Simulation summary

crystal & case & theory & remark & result \\
\hline
bare cubic TaN(100), distorted & F atom (in C4F6; bonded to C; F-C 1.34 Å; one of 2 alike) of reacted octafluorocyclobutane (split into C4F6 (on Ta) and 2 × F (on Ta)), coverage 0.65 per nm² & r2SCAN ΔSCF on r2SCAN+rVV10 geometries & its lab check passed, but had no case like this; the thin slab distorts; the surface is metastable, as it has a lower form; the slab is probably too thin, so it may be 0.4 eV off; other products may be lower & F 1s binding energy (referenced to the Fermi level, calibrated to one measured line) 688.92 eV \\
bare Ge(100), with buckled dimers (p(2×2)) & F atom (bonded to Ge of the surface; F-surface Ge 1.76 Å) of reacted XeF2 (split into Xe (with no bond to the surface) and 2 × F (on Ge)), coverage 0.78 per nm² & HSE06 ΔSCF on r2SCAN+rVV10 geometries & its lab check passed, but had no case like this; other products may be lower & F 1s XPS peak position on a binding-energy scale zeroed at the adsorbate-free surface's vacuum level and calibrated with one measured line 688.84 eV \\
a-HfO$_{2}$ with OH coverage of 6.7 nm⁻² & F atom (bonded to Hf of the surface) of reacted ClF3 (split into ClF (with no bond to the surface) and 2 × F (on Hf)), coverage 0.84 per nm² & HSE06 ΔSCF on r2SCAN+rVV10 geometries & its lab check passed, but had no case like this; one small patch, and a learned potential made the glass; other products may be lower & F 1s XPS peak position on a binding-energy scale zeroed at the adsorbate-free surface's vacuum level and calibrated with one measured line 688.09 eV \\
bare RuAl(110) & F atom (bonded to Ti, and to Ru of the surface) of intact adsorbed TiF4, coverage 1.00 per nm² & PBEsol ΔSCF on r2SCAN+rVV10 geometries & its lab check passed, but had no case like this & F 1s binding energy (referenced to the Fermi level, calibrated to one measured line) 684.06 eV \\
TiN(001)–amorphous HfO$_{2}$–TiN(001) junction with O added at an areal density of 5.2 nm⁻² & added F atom (bonded to 2 Hf at 2.06 to 2.08 Å with an angle of 143°; 2.5 Å into the amorphous HfO2 from the electrode's outer plane) at interstitial F (2.5 Å into the amorphous HfO2 from the electrode's outer plane) in a stack & PBEsol ΔSCF on r2SCAN geometries & atoms' shifts narrowly missed their lab check; one small model of the interface; the stack has a lower, rebuilt form; includes a wider rearrangement of the stack; atoms move off their sites; the oxide's binding energies are probably too high & F 1s binding energy relative to the Fermi level, calibrated to one measured line 685.16 eV \\
clean NiSi(010) (Pnma setting, b the shortest axis) & F atom (bonded to N; one of 3 alike) of intact adsorbed NF3, coverage 0.89 per nm² & RPBE ΔSCF on r2SCAN+rVV10 geometries & its lab check passed, but had no case like this; the thin slab distorts; the surface is metastable, as it has a lower form; at best metastable, as a reacted form is lower & F 1s binding energy (referenced to the Fermi level, calibrated to one measured line) 686.36 eV \\
clean TiN(100) & F atom (in C5H2F5O2; bonded to C, and to Ti of the surface) of reacted hexafluoroacetylacetone (enol) (split into C5H2F5O2 (on Ti) and F (on Ti)), coverage 0.86 per nm² & PBEsol ΔSCF on r2SCAN+rVV10 geometries & its lab check passed, but had no case like this; other products may be lower & F 1s binding energy (referenced to the Fermi level, calibrated to one measured line) 687.84 eV \\
amorphous Al2O3 with 7.2 F per nm² & F atom (bonded to C, and to Al of the surface) of intact adsorbed CHF3, coverage 0.90 per nm² & PBEsol ΔSCF on r2SCAN+rVV10 geometries & its lab check passed, but had no case like this; one small patch, and a learned potential made the glass; the surface is metastable, as it has a lower form & F 1s XPS peak position on a binding-energy scale zeroed at the adsorbate-free surface's vacuum level and calibrated with one measured line 694.82 eV \\
amorphous Si$_{3}$N$_{4}$ surface with 4.3 NH$_{2}$ and 4.3 NH groups per nm² & F atom (in C2F3O2; bonded to C; one of 3 alike) of reacted CF3COOH (split into C2F3O2 (on Si) and H (on N)), coverage 0.86 per nm² & r2SCAN ΔSCF on r2SCAN+rVV10 geometries & its lab check passed, but had no case like this; one small patch, and a learned potential made the glass; the surface is metastable, as it has a lower form; other products may be lower & F 1s XPS peak position on a binding-energy scale zeroed at the adsorbate-free surface's vacuum level and calibrated with one measured line 692.88 eV \\
hydroxyl-covered MgO(111) bearing 13.1 bridge-bonded OH per nm² & F atom (bonded to 3 Mg of the surface; accepting an H bond from O) of reacted HF (split into F (on Mg) and H2O (with OH from the slab, with no bond to the surface)), coverage 1.09 per nm² & PBEsol ΔSCF on r2SCAN+rVV10 geometries & its lab check passed, but had no case like this; other products may be lower & F 1s XPS peak position on a binding-energy scale zeroed at the adsorbate-free surface's vacuum level and calibrated with one measured line 688.17 eV \\
bare Ir(111) & F atom (in F4W; bonded to W; one of 4 alike) of the adsorbed product of the step WF5* → WF4* + F* (earlier: WF6 dissociates at its bond to F), coverage 0.98 per nm² & PBEsol ΔSCF on r2SCAN+rVV10 geometries & its lab check passed, but had no case like this; the product may have lower forms & F 1s binding energy (referenced to the Fermi level, calibrated to one measured line) 684.25 eV \\
Mo(110), with half a layer of O in threefold hollows (2×1) & F atom (bonded to B, and to Mo of the surface) of intact adsorbed BF3, coverage 0.89 per nm² & RPBE ΔSCF on r2SCAN+rVV10 geometries & its lab check passed, but had no case like this & F 1s binding energy (referenced to the Fermi level, calibrated to one measured line) 685.39 eV \\
Ru(0001) slab with H adatoms in threefold fcc sites at full monolayer coverage & F atom (in CHF; bonded to C) of reacted CF (turned into CHF (with H from the slab, on Ru)), coverage 0.99 per nm² & RPBE ΔSCF on r2SCAN+rVV10 geometries & its lab check passed, but had no case like this; other products may be lower & F 1s binding energy (referenced to the Fermi level, calibrated to one measured line) 684.98 eV \\
am-SiO$_{2}$ with a surface concentration of 4.1 Si-CH$_{3}$ moieties per nm² & F atom (bonded to Hf; F-Hf 1.90 Å; one of 2 alike) of intact adsorbed HfF4, coverage 0.69 per nm² & HSE06 ΔSCF on r2SCAN+rVV10 geometries & its lab check passed, but had no case like this; one small patch, and a learned potential made the glass & F 1s XPS peak position on a binding-energy scale zeroed at the adsorbate-free surface's vacuum level and calibrated with one measured line 689.78 eV \\
bare AlN(10-10) & F atom (bonded to Al of the surface; one of 2 alike) of reacted WF6 (split into F4W (on Al and N) and 2 × F (on Al)), coverage 1.08 per nm² & PBEsol ΔSCF on r2SCAN+rVV10 geometries & its lab check passed, but had no case like this; other products may be lower & F 1s XPS peak position on a binding-energy scale zeroed at the adsorbate-free surface's vacuum level and calibrated with one measured line 688.78 eV \\
gaseous tetrakis(trifluorophosphine)nickel (Ni(PF3)4) & F atom (bonded to P; one of 12 alike), isolated molecule & r2SCAN ΔSCF on r2SCAN+rVV10 geometries & its lab check passed, but lacked some of these elements & vacuum-referenced F 1s core-level binding energy calibrated against one experimental peak 693.92 eV; F 1s core-level shift (CLS) from the line of F bound to H in gas-phase HF -0.39 eV; initial-state component of the F 1s binding energy shift with respect to F bound to H in gaseous HF 1.70 eV; final-state contribution to the F 1s core-level shift relative to F bonded to H in gas-phase HF -2.09 eV \\